Computed values

| formula | space group | case | functional | remark | result |
|---|---|---|---|---|---|
| isolated neutral Sr–Pd diatomic system | - | lowest-energy electronic state found | scalar-relativistic r2SCAN | - | E_HOMO at R = 2.2 Å -3.75 eV |
| gas-phase reaction GaCl2(NC4H8) → GaCl2 + NC4H8 | - | NC4H8: pyrrolidino | a collision-limit estimate on ωB97M(2)//PBE0-D3(BJ) | not checked against measurements | common logarithm of an upper bound on the high-pressure-limit rate constant in s⁻¹ at 200 °C -15.1; common logarithm of an upper bound on the high-pressure-limit rate constant in s⁻¹ at 300 °C -9.0; common logarithm of an upper bound on the high-pressure-limit rate constant in s⁻¹ at 400 °C -4.7 |
| inward migration of H at the Si-terminated t-WSi2(112) surface | - | H coverage 1.2 atoms/nm², from the most stable surface site to the most stable subsurface site up to 2.15 Å deep | r2SCAN+rVV10 on rescaled rev-vdW-DF2 geometries | not checked against measurements | ZPE-uncorrected overall barrier 2.01 eV |
| polar orthorhombic (Pca21) ZrO2 | - | stress-free, uniform polarization reversal with the polar and spacer layers swapping roles | DFT (PBEsol) | the same calculation in r2SCAN+rVV10 missed its lab check; another path to the same state is lower; real films switch at far lower fields | intrinsic switching field from the maximum slope of the energy path, forward 16.6 MV/cm; intrinsic coercive field from the maximum slope of the switching path, backward 16.7 MV/cm |
| wet-chemical Si-H bond oxidation by aqueous H2O2 in a Si(SiH3)(OH)2-H cluster representing silicon | - | 3 additional explicit water molecules, 1 M etchant, stepwise oxidation, alternative to the lowest pathway found | ωB97M-V/C-PCM//B3LYP-D4 | this method missed its lab check; probably too high, as this functional overestimates saddles with a long O-O bond | largest free energy barrier at 25 °C measured from the reactants or any preceding minimum 125.9 kJ/mol |
| CdS | F-43m | slip by 1/2[110] on (001), between atomic planes 1.47 Å apart | PBEsol on r2SCAN geometries | not checked against measurements | unstable stacking fault energy γ_usf with relaxation only normal to the slip plane 1193 mJ/m² |
| SiCl3OC(CH3)(CHC(CH3)(O)) adsorbed on Si-terminated MnP-type RhSi(011) (axes b < a < c) | - | - | optB88-vdW//rev-vdW-DF2 | the same calculation in rev-vdW-DF2 missed its lab check on binding energies; a lower, chelated state may have been missed | harmonic ΔG_ads at 200 °C, 10 Pa -0.80 eV; harmonic ΔG_ads at 300 °C, 10 Pa -0.48 eV; harmonic ΔG_ads at 400 °C, 10 Pa -0.18 eV |
| reaction CH4* → CH3* + H* on Ir(111) precovered with 7.8 CH3 per nm² | - | 1.03 nm² surface supercell | r2SCAN+rVV10//rev-vdW-DF2 | not checked against measurements | reaction energy for separately adsorbed reactants and products 0.88 eV |
| diamond cubic elemental silicon | - | Si_{i}–In_{Si}, charge 0, spin 1/2, about Cs symmetry, nucleus: Si with 4 Si at 2.36 to 2.37 Å, 4.35 Å from the atom with the most spin, mean of 2 alike | hybrid DFT (HSE06) | probably depends on the cell's size; the isotropic part lacks core polarization | smallest-magnitude principal value of the ²⁹Si hyperfine tensor -58.1 MHz; ²⁹Si principal hyperfine coupling constant (intermediate in magnitude) -58.2 MHz; ²⁹Si principal hyperfine coupling constant of largest magnitude -61.2 MHz |
| bare Ru(0001) slab | - | C atom (bonded to 3 C and Ru; one of 2 alike) of intact adsorbed Ru(EtCp)2, areal coverage of 0.99 per square nanometer | r2SCAN on r2SCAN+rVV10 geometries | at best metastable, as a reacted form is lower; the hole is probably overscreened in this small cell; a charge-transfer final state, so the main line may lie higher | q_Bader(C) with the core hole (hole charge included) -1.19 e; number of electrons gained by the adsorbate on core-hole formation from Bader analysis, which overestimates the charge transfer 0.69 |
| W(110) (clean surface) | - | reaction Hf(NMe2)4 → C8H23HfN4* + H* (by C-H scission; Hf(NMe2)4 = tetrakis(dimethylamido)hafnium) at a full inhibitor layer of 1,2-ethanedithiol (bound by ethanedithiol → C2H4* + 2 S* + H2; 2.0 per nm²), 1.48 nm² surface unit cell | optB88-vdW//r2SCAN+rVV10 | not checked against measurements; the inhibitors move aside, over an unknown barrier | TS energy relative to separated reactants -0.74 eV; energy barrier with respect to the adsorbed state 0.37 eV; change in transition-state energy due to the inhibitor (inhibited − uninhibited, most favorable site on each) 2.18 eV; reaction energy with the products still adsorbed, referenced to the separated reactants -1.23 eV |
| amorphous In-Ga-Zn oxide (In:Ga:Zn = 2:1:2) | - | O atom (bonded to 1 In, 1 Ga and 2 Zn; 3.92 Å from the defect) at interstitial H (charge -1; as a hydroxyl; nearest metals Ga at 2.4 Å, Zn at 2.4 Å, Zn at 2.6 Å, Zn at 2.7 Å and Zn at 2.9 Å) | DFT (r2SCAN) | such values missed their lab check; a learned potential made the glass; metals trap two of the electrons, and in HSE06 such forms are almost never as stable as charge +1; includes a lasting rearrangement of the glass | C_Q(¹⁷O) 2.04 MHz; quadrupolar asymmetry parameter η_Q 0.13 |
| gaseous MoCp(NH2)2 | - | name: diamido(cyclopentadienyl)molybdenum | PBE0-D3(BJ)//ωB97X-D3(BJ) | a ground state's spin is unsure | ΔE_elec (doublet − quartet) 0.15 eV |
| reaction Si3H8* + Cl* → SiH3SiH2SiH2* + HCl* on Si-terminated ZrSi2(021) (axes c < a < b) | - | - | harmonic transition-state theory on optB88-vdW//rev-vdW-DF2 | the same calculation in rev-vdW-DF2 missed its lab check on barriers; probably too high; only an estimate, as no saddle converged; further bonds break past the saddle | log10(k_rev/s⁻¹) at 300 °C, per site at unit coverages 10.7 |
| gas-phase reaction HMe-amd → CH3NC(CH3)NCH2 + H2 | - | HMe-amd: N,N'-dimethylacetamidine | rev-vdW-DF2//PBE0-D3(BJ) | not checked against measurements | molar reaction enthalpy at 298 K 123.6 kJ/mol |
| a-InGaZnO4 | - | In atom (bonded to 5 O at 2.07 to 2.21 Å), defect-free, melt-quenched sample 1 | HSE06 on r2SCAN geometries | such values missed their lab check, which had only other elements; a learned potential made the glass; the sign means little, as η is near 1 | ¹¹⁵In NQCC (C_Q) -172 MHz |
| dissociation of adsorbed CH2CHC into CHCHC* and H* on Si-terminated TaSi2(10-12) | - | - | rev-vdW-DF2 | not checked against measurements; the surface itself rearranges | reaction energy for separately adsorbed reactants and products -0.35 eV |
| isolated slab with 8 metal-atom layers built from bulk P42/nmc HfO2 in the (100) orientation | - | indexed with a = 3.6 Å, b = 3.6 Å, c = 5.2 Å, coverage of 1 NH3 per 37 Å² on each surface | r2SCAN+rVV10 | not checked against measurements; it may have no barrier to the lower form; sensitive to the arrangement of H; only metastable; the k-mesh can miss a band edge | bulk-referenced electron affinity (average of the two surfaces) 1.10 eV |
| (100) surface of β-ZrF4 | - | reaction Zr* + 4 F* + 3 Si(CH3)3(OCH3)(g) → Zr vacancy + ZrF(OCH3)3(g) + 3 SiF(CH3)3(g) at a top Zr atom (originally bonded to 6 F), surface unit cell of 1.54 nm² | ωB97M-V//r2SCAN+rVV10 | r2SCAN+rVV10 missed its lab check on which materials etch | ΔE_rxn per atom removed (overall reaction) 3.23 eV |
| isolated neutral Kr–Hf diatomic system | - | lowest potential curve found, separated-atom asymptote set to zero | scalar-relativistic CCSD(T) | not checked against measurements; lacks spin-orbit coupling, which matters here | potential energy of interaction with the atoms 1.8 Å apart 10.59 eV; potential energy of interaction with the atoms 2 Å apart 5.174 eV; potential energy of interaction with the atoms 2.2 Å apart 2.570 eV; potential energy of interaction with the atoms 2.4 Å apart 1.347 eV; potential energy of interaction with the atoms 2.6 Å apart 0.732 eV; potential energy of interaction with the atoms 2.8 Å apart 0.435 eV |
| wurtzite AlN with Zn on 8.33% of the cation sites and Ti on 8.33% of the cation sites | - | stress-free, one quasi-random Al40Zn4Ti4N48 cell, lowest unconstrained path found for polarization reversal in 48 formula units | DFT (PBEsol) | not checked against measurements | barrier height for polarization switching 78.3 meV per formula unit |
| amorphous Si2N2O | - | reaction Si-O + HBr → Si-Br + H-O of one molecule with one Si-O bond, at one 1.6 Å bond picked as typical, with the attacked Si bonded to 3 O and 1 N, and the leaving O to 2 Si at an angle of 145° to the bond | transition-state theory on r2SCAN+rVV10 | not checked against measurements; a learned potential made the glass; other bonds change too; the attacked bond doesn't fully break; no tunnelling or back reaction | log10 of the frequency factor in s⁻¹ at 25 °C, zero-point term included 11.8; common logarithm of the rate constant in s⁻¹ at T = 400 °C, given a molecule neighboring the bond 5.1; base-10 logarithm of the per-bond reaction rate in s⁻¹ under equilibrium with the gas phase (p = 1 bar, T = 400 °C) -25.4; log10 of the frequency factor in s⁻¹ at 400 °C, zero-point term included 12.6; common logarithm of the rate constant in s⁻¹ at T = 900 °C, given a molecule neighboring the bond 8.5; base-10 logarithm of the per-bond reaction rate in s⁻¹ under equilibrium with the gas phase (p = 1 bar, T = 900 °C) -12.5 |
| isolated neutral Mn–Lu diatomic system | - | lowest-energy electronic solution found, interaction potential in units of the bare nucleus–nucleus Coulomb energy | scalar-relativistic r2SCAN | not checked against measurements | φ(r = 2.2 Å) -7.08e-05 |
| 2H-aluminium nitride | - | Zn_{i}, neutral defects, 1 × 10²⁰ cm⁻³, directionally averaged | r2SCAN + T-matrix and Boltzmann transport | this method missed its lab check | lattice thermal conductivity at room temperature with defect scattering from force-constant changes only (defect mass neglected) 167 W/mK |